Crystal & Space group & System & Functional & Remark & Specific surface energy [J/m^2] \\
\hline
As2Cs5Cu & R-3m, #166 & (10-10) facet, 8.8 Å thin film & HSE12s & doubtful: it includes the strain energy of another functional's geometry & 0.2 \\
Cu2V3 & I4/mmm, #139 & (0 0 1) facet, 13.7 Å thin film & DFT (r2SCAN) & - & 2.3 \\
Al3Zn & P4/mmm, #123 & (1 1 0) facet, 10.0 Å thin film & LDA (VWN) & doubtful: it includes the strain energy of another functional's geometry & 1.1 \\
NaPrS2 & R-3m & (11-20) surface, 4.1 Å film & DFT (PBEsol) & - & 0.7 \\
AsCsZn & C2/m, #12 & (0 1 0) facet, 10.4 Å thin film & TM & doubtful: it includes the strain energy of another functional's geometry & 0.6 \\
Sc2RuNi & P4/mmm & (110) surface, 13.5 Å film & hybrid DFT (HSE06) & doubtful: it includes the strain energy of another functional's geometry & 2.0 \\
Nb2Si & I4/mcm & (101) surface, 5.9 Å film & r2SCAN+SOC & doubtful: it includes the strain energy of another functional's geometry & 2.5 \\
Al2AuTi3 & P4/mmm, #123 & (1 1 0) facet, 6.0 Å thin film & EAM (force field) & - & 1.1 \\
Cu2MoNi & P4mm, #99 & (1 1 0) facet, 7.3 Å thin film & DFT (LDA) & doubtful: it includes the strain energy of another functional's geometry & 2.5 \\
B-O5Ta2 & - & (1 1 0) facet, 9.1 Å thin film & MACE-MPA-0+D3(BJ) (machine-learned potential) & - & 1.2 \\
TiNi8 & I4/mmm & (101) surface, 12.7 Å film & DFT (r2SCAN) & - & 2.7 \\
AsGaO4 & C2221, #20 & (1 1 0) facet, 5.0 Å thin film & optPBE-vdW & doubtful: it includes the strain energy of another functional's geometry & 0.6 \\
Al3Cu3Ni2 & P-62m, #189 & (10-10) facet, 16.8 Å thin film & hybrid DFT (HSE06) & doubtful: it includes the strain energy of another functional's geometry & 2.0 \\
SrTiF6 & R-3m & (11-20) surface, 10.7 Å film & DFT (LDA) & doubtful: it includes the strain energy of another functional's geometry & 0.4 \\
Mg3Pd2Ag3 & P-62m & (10-10) surface, 12.6 Å film & PET-OMat-S (machine-learned potential) & - & 1.1 \\
Ba4GaO & Pmn21, #31 & (1 0 0) facet, 10.6 Å thin film & vdW-DF3-opt2 & doubtful: it includes the strain energy of another functional's geometry & 0.3 \\
Pd3Se2 & Cmcm & (100) surface, 7.1 Å film & hybrid DFT (HSE06) & doubtful: it includes the strain energy of another functional's geometry & 0.5 \\
TiMnO4 & P2/c & (001) surface, 4.9 Å film & PBEsol+U & not the ground state; doubtful: it includes the strain energy of another functional's geometry & 1.4 \\
Al5Co2NiRu2 & Amm2, #38 & (0 1 0) facet, 8.1 Å thin film & DFT (r2SCAN) & - & 2.4 \\
Fe2Co3Pt4 & C2/m & (001) surface, 22.5 Å film & DFT (r2SCAN) & - & 2.2 \\
Al2As3In & Pmn21, #31 & (1 0 0) facet, 12.3 Å thin film & r2SCAN+rVV10 & - & 0.8 \\
Ti4SnN2O & P-6m2 & (11-20) surface, 7.6 Å film & SevenNet-l3i5 (machine-learned potential) & - & 1.4 \\
CuFeO3 & R-3, #148 & (0001) facet, 9.1 Å thin film & DFT (PBEsol) & not the ground state & 0.5 \\
LiBaBi & P63/mmc & (11-20) surface, 9.9 Å film & revTPSS & doubtful: it includes the strain energy of another functional's geometry & 0.6 \\